binary-encounter-Bethe (BEB) theory on G0W0 levels//ωB97X-D3(BJ) predicts that gaseous GeI2 (name: diiodogermylene) (remark: this method missed its lab check) has a peak total electron-impact ionization cross section of 15.5 Å². binary-encounter-Bethe (BEB) theory on G0W0 levels//ωB97X-D3(BJ) predicts that gaseous Hf(MeCp)Me (name: methyl(methylcyclopentadienyl)hafnium) (remark: not checked against measurements; spin-contaminated) has a peak total electron-impact ionization cross section of 25.0 Å² and an electron energy at the peak of the ionization cross section of 65 eV. binary-encounter-Bethe (BEB) theory on G0W0 levels//ωB97X-D3(BJ) gives gaseous MoF3Cl (name: chlorotrifluoromolybdenum) (remark: not checked against measurements) a peak total electron-impact ionization cross section of 11.1 Å² and an electron energy at the peak of the ionization cross section of 94 eV. binary-encounter-Bethe (BEB) theory on Hartree-Fock orbitals with an ωB97M-V threshold predicts that gaseous Si(NMe2)2 (name: bis(dimethylamido)silicon) (remark: this method missed its lab check) has a peak total electron-impact ionization cross section of 18.7 Å². binary-encounter-Bethe (BEB) theory on G0W0 levels//ωB97X-D3(BJ) gives gaseous GeMe3(OMe) (name: methoxytrimethylgermane) (remark: this method missed its lab check) a peak total electron-impact ionization cross section of 18.0 Å². binary-encounter-Bethe (BEB) theory on Hartree-Fock orbitals with an ωB97M-V threshold gives gaseous Sn(OH)3 (name: trihydroxotin) (remark: this method missed its lab check) a peak total electron-impact ionization cross section of 8.47 Å². binary-encounter-Bethe (BEB) theory on Hartree-Fock orbitals with an ωB97M-V threshold gives gaseous AsH2(OEt) (name: ethoxyarsine) (remark: this method missed its lab check) a peak total electron-impact ionization cross section of 11.0 Å². binary-encounter-Bethe (BEB) theory on G0W0 levels//ωB97X-D3(BJ) gives gaseous BMe2(OH) (name: hydroxydimethylborane) (remark: this method missed its lab check) a peak total electron-impact ionization cross section of 10.1 Å². binary-encounter-Bethe (BEB) theory on G0W0 levels//ωB97X-D3(BJ) gives gaseous iPr-amd (name: the neutral radical of the N,N'-diisopropylacetamidinato ligand) (remark: this method missed its lab check) a peak total electron-impact ionization cross section of 26.9 Å². binary-encounter-Bethe (BEB) theory on Hartree-Fock orbitals with an ωB97M-V threshold gives gaseous SiMe(NH2) (name: amido(methyl)silicon) (remark: this method missed its lab check) a peak total electron-impact ionization cross section of 9.17 Å². binary-encounter-Bethe (BEB) theory on G0W0 levels//ωB97X-D3(BJ) predicts that gaseous WF4(NH2) (name: amidotetrafluorotungsten) (remark: not checked against measurements) has a peak total electron-impact ionization cross section of 11.7 Å² and an electron energy at the peak of the ionization cross section of 104 eV. binary-encounter-Bethe (BEB) theory on Hartree-Fock orbitals with an ωB97M-V threshold gives gaseous SnMeI3 (name: triiodo(methyl)tin) (remark: this method missed its lab check) a peak total electron-impact ionization cross section of 21.7 Å². binary-encounter-Bethe (BEB) theory on Hartree-Fock orbitals with an ωB97M-V threshold predicts that gaseous SbH2I (name: dihydridoiodoantimony) (remark: this method missed its lab check) has a peak total electron-impact ionization cross section of 11.0 Å². binary-encounter-Bethe (BEB) theory on G0W0 levels//ωB97X-D3(BJ) gives gaseous PbH2 (name: lead dihydride) (remark: this method missed its lab check; too low, as an outer core shell is left out) a peak total electron-impact ionization cross section of 6.03 Å². binary-encounter-Bethe (BEB) theory on Hartree-Fock orbitals with an ωB97M-V threshold predicts that gaseous Sc(NH2)(OiPr)2 (name: amidodiisopropoxoscandium) (remark: not checked against measurements) has a peak total electron-impact ionization cross section of 24.6 Å² and an electron energy at the peak of the ionization cross section of 80 eV. binary-encounter-Bethe (BEB) theory on G0W0 levels//ωB97X-D3(BJ) gives gaseous Ru(CO)3(CNMe) (name: tricarbonyl(methyl isocyanide)ruthenium) (remark: not checked against measurements) a peak total electron-impact ionization cross section of 23.0 Å² and an electron energy at the peak of the ionization cross section of 82 eV. binary-encounter-Bethe (BEB) theory on Hartree-Fock orbitals with an ωB97M-V threshold gives gaseous GeF4(OH2) (name: aquatetrafluorogermanium) (remark: this method missed its lab check) a peak total electron-impact ionization cross section of 8.08 Å². binary-encounter-Bethe (BEB) theory on Hartree-Fock orbitals with an ωB97M-V threshold gives gaseous SiF(OSiH3) (name: fluoro(siloxo)silicon) (remark: this method missed its lab check) a peak total electron-impact ionization cross section of 8.63 Å². binary-encounter-Bethe (BEB) theory on Hartree-Fock orbitals with an ωB97M-V threshold gives gaseous Mo(CO)5(py) (name: pentacarbonyl(pyridine)molybdenum) (remark: not checked against measurements; its ionization threshold is unsure) a peak total electron-impact ionization cross section of 29.6 Å² and an electron energy at the peak of the ionization cross section of 86 eV. binary-encounter-Bethe (BEB) theory on G0W0 levels//ωB97X-D3(BJ) predicts that gaseous FeCp(OH) (name: (cyclopentadienyl)(hydroxo)iron) (remark: not checked against measurements) has a peak total electron-impact ionization cross section of 17.5 Å² and an electron energy at the peak of the ionization cross section of 82 eV. binary-encounter-Bethe (BEB) theory on Hartree-Fock orbitals with an ωB97M-V threshold predicts that gaseous SiMe2(NEtMe) (name: (ethylmethylamido)dimethylsilicon) (remark: this method missed its lab check) has a peak total electron-impact ionization cross section of 19.6 Å². binary-encounter-Bethe (BEB) theory on G0W0 levels//ωB97X-D3(BJ) gives gaseous Cu(Me-amd)2 (name: bis(N,N'-dimethylacetamidinato)copper) (remark: not checked against measurements) a peak total electron-impact ionization cross section of 35.8 Å² and an electron energy at the peak of the ionization cross section of 78 eV. binary-encounter-Bethe (BEB) theory on G0W0 levels//ωB97X-D3(BJ) gives gaseous GeMe3(vinyl) (name: trimethyl(vinyl)germane) (remark: this method missed its lab check) a peak total electron-impact ionization cross section of 18.8 Å². binary-encounter-Bethe (BEB) theory on G0W0 levels//ωB97X-D3(BJ) gives gaseous HfCp(OH)3 (name: (cyclopentadienyl)trihydroxohafnium) (remark: not checked against measurements) a peak total electron-impact ionization cross section of 22.6 Å² and an electron energy at the peak of the ionization cross section of 78 eV. binary-encounter-Bethe (BEB) theory on G0W0 levels//ωB97X-D3(BJ) gives gaseous RhOBr (name: bromooxorhodium) (remark: not checked against measurements) a peak total electron-impact ionization cross section of 11.3 Å² and an electron energy at the peak of the ionization cross section of 76 eV. binary-encounter-Bethe (BEB) theory on Hartree-Fock orbitals with an ωB97M-V threshold predicts that gaseous IrCp(CO)(thf) (name: carbonyl(cyclopentadienyl)(tetrahydrofuran)iridium) (remark: not checked against measurements) has a peak total electron-impact ionization cross section of 31.4 Å² and an electron energy at the peak of the ionization cross section of 78 eV. binary-encounter-Bethe (BEB) theory on Hartree-Fock orbitals with an ωB97M-V threshold gives gaseous SeH(OtBu) (name: (tert-butoxo)hydridoselenium) (remark: this method missed its lab check) a peak total electron-impact ionization cross section of 16.0 Å². binary-encounter-Bethe (BEB) theory on G0W0 levels//ωB97X-D3(BJ) gives gaseous GeEt2Cl2 (name: dichlorodiethylgermane) (remark: this method missed its lab check) a peak total electron-impact ionization cross section of 22.2 Å². binary-encounter-Bethe (BEB) theory on G0W0 levels//ωB97X-D3(BJ) predicts that gaseous GaCl2(NC4H8) (name: dichloro(pyrrolidino)gallium) (remark: this method missed its lab check) has a peak total electron-impact ionization cross section of 22.2 Å². binary-encounter-Bethe (BEB) theory on G0W0 levels//ωB97X-D3(BJ) predicts that gaseous Zr(OMe) (name: methoxozirconium) (remark: not checked against measurements) has a peak total electron-impact ionization cross section of 12.0 Å² and an electron energy at the peak of the ionization cross section of 58 eV. binary-encounter-Bethe (BEB) theory on G0W0 levels//ωB97X-D3(BJ) predicts that gaseous WCl5(OiPr) (name: pentachloro(isopropoxo)tungsten) (remark: not checked against measurements) has a peak total electron-impact ionization cross section of 32.3 Å² and an electron energy at the peak of the ionization cross section of 71 eV. binary-encounter-Bethe (BEB) theory on G0W0 levels//ωB97X-D3(BJ) predicts that gaseous Ge(vinyl)3 (name: trivinylgermanium) (remark: this method missed its lab check) has a peak total electron-impact ionization cross section of 19.9 Å².